DFT results

RbCaH$_{2}$F (P4/mmm), Cs$_\text{Rb}$ center, 1 in 6 by DFT-HSE06 (remark: doubtful: it includes the strain energy of another functional's geometry) => substitution energy E$_{sub}$ -0.04 eV